CrGeTe2 in Pnnm, orthorhombic was studied in PET-OMat-S (machine-learned potential), where its bulk modulus equals 47 GPa.
A neutral La vacancy defect (Vac_La) in B1 lanthanum monoselenide (supercell of 32 atoms, under selenium-rich conditions) was studied in PET-OMat-S (machine-learned potential), where its defect formation energy equals -2.08 eV.